At the DFT (LDA) level, the Ga2BAs2Sb (100) surface [No. 44] (slab thickness = 3.9 Å) (remark: doubtful: it includes the strain energy of another functional's geometry) shows an E_surf of 0.7 J/m^2.

According to bond-order (force field), the Cd3SeTe2 (010) surface [No. 9] (slab thickness = 20.2 Å) has an E_surf of 0.6 J/m^2.

At the EAM (force field) level, the Pd3AuCu (001) surface [No. 15] (slab thickness = 8.9 Å) shows an E_surf of 1.4 J/m^2.

At the PET-OMat-S (machine-learned potential) level, the CoCu2Al3 (11-20) surface [No. 156] (slab thickness = 5.4 Å) shows an E_surf of 1.4 J/m^2.

According to DFT-HSE06, the Pd6CuGa5 (001) surface [No. 10] (slab thickness = 18.4 Å) (remark: doubtful: it includes the strain energy of another functional's geometry) has an E_surf of 1.0 J/m^2.

According to DFT-PBEsol, the Ta3Mo (100) surface [No. 12] (slab thickness = 13.8 Å) has an E_surf of 2.8 J/m^2.

At the DFT-r2SCAN level, the Sr2PtI (010) surface [No. 11] (slab thickness = 8.9 Å) shows an E_surf of 0.6 J/m^2.

At the DFT-r2SCAN level, the (110) surface of Pt3Ni7 [Pmm2] (4.2 Å film) shows an E_surf of 1.9 J/m^2.

According to WC, the (100) surface of Li2PbGeSe4 [I-42m] (10.3 Å film) (remark: doubtful: it includes the strain energy of another functional's geometry) has an E_surf of 0.4 J/m^2.

According to DFT-r2SCAN, the SrRh2Al2 (100) surface [No. 129] (slab thickness = 6.5 Å) has an E_surf of 1.3 J/m^2.

According to DFT-PBEsol, the TiTaMoCo (110) surface [No. 216] (slab thickness = 4.3 Å) has an E_surf of 2.6 J/m^2.

According to r2SCAN+SOC, the In3Ga2P4Sb (11-20) surface [No. 160] (slab thickness = 6.2 Å) has an E_surf of 0.6 J/m^2.

At the HSEsol level, the (100) surface of Zn2SnGeAs4 [I-4] (14.4 Å film) (remark: doubtful: it includes the strain energy of another functional's geometry) shows an E_surf of 1.0 J/m^2.

At the DFT-HSE06 level, the δ-LiAlO2 (110) surface (slab thickness = 6.9 Å) shows an E_surf of 2.1 J/m^2.

According to MACE-MPA-0 (machine-learned potential), the IrPt3Sb8 (0001) surface [No. 148] (slab thickness = 7.5 Å) has an E_surf of 0.9 J/m^2.

According to PET-OMat-S (machine-learned potential), the (10-10) surface of CoPdSn2 [P-3m1] (13.6 Å film) has an E_surf of 1.0 J/m^2.

According to DFT-PBEsol, the RhNi4Al5 (101) surface [No. 123] (slab thickness = 8.5 Å) has an E_surf of 2.5 J/m^2.

According to PBEsol+SOC, the CoPt2 (001) surface [No. 63] (slab thickness = 3.8 Å) has an E_surf of 2.4 J/m^2.

According to SevenNet-0 (machine-learned potential), the Sc2Zr2O7 (010) surface [No. 12] (slab thickness = 8.9 Å) has an E_surf of 0.9 J/m^2.

According to DFT-HSE06, the PtSeTe (010) surface [No. 11] (slab thickness = 9.8 Å) (remark: doubtful: it includes the strain energy of another functional's geometry) has an E_surf of 0.9 J/m^2.

At the DFT-PBEsol level, the BaFeTeO6 (11-20) surface [No. 149] (slab thickness = 7.6 Å) shows an E_surf of 1.0 J/m^2.

According to r2SCAN+SOC, the Pt8Pd (110) surface [No. 139] (slab thickness = 5.9 Å) (remark: doubtful: it includes the strain energy of another functional's geometry) has an E_surf of 2.1 J/m^2.

At the PET-OMat-S (machine-learned potential) level, the ScZrN2 (110) surface [No. 123] (slab thickness = 4.5 Å) shows an E_surf of 1.3 J/m^2.

According to DFT-r2SCAN, the (11-20) surface of CuPt-ordered Ga2PAs [R3m] (7.8 Å film) has an E_surf of 0.8 J/m^2.

According to PET-OMAD-S (machine-learned potential), the (100) surface of TiIr5 [Cmmm] (7.6 Å film) has an E_surf of 3.1 J/m^2.

At the DFT-r2SCAN level, the Heusler MnRu2Sn (110) surface (slab thickness = 8.7 Å) (remark: not the ground state) shows an E_surf of 1.9 J/m^2.

According to DFT-PBEsol, the Cs2CuAuCl6 (100) surface [No. 139] (slab thickness = 3.6 Å) has an E_surf of 0.2 J/m^2.

At the r2SCAN+SOC level, the SnSi3C (11-20) surface [No. 160] (slab thickness = 7.4 Å) (remark: doubtful: it includes the strain energy of another functional's geometry) shows an E_surf of 0.8 J/m^2.

In experiments on Ta (bcc, Im-3m), the mean surface energy is 2.8 J/m². According to DFT-PBEsol, the Ta (0001) surface [No. 194] (slab thickness = 9.3 Å) has an E_surf of 3.7 J/m^2.

According to r2SCAN+D3(BJ)+SOC, the Pt5Cu6Zn (001) surface [No. 71] (slab thickness = 17.1 Å) (remark: doubtful: it includes the strain energy of another functional's geometry) has an E_surf of 2.5 J/m^2.

At the SevenNet-0 (machine-learned potential) level, the AgIn8 (100) surface [No. 139] (slab thickness = 19.6 Å) shows an E_surf of 0.3 J/m^2.

At the DFT-r2SCAN level, the AuSnBi (11-20) surface [No. 156] (slab thickness = 6.3 Å) (remark: doubtful: it includes the strain energy of another functional's geometry) shows an E_surf of 0.5 J/m^2.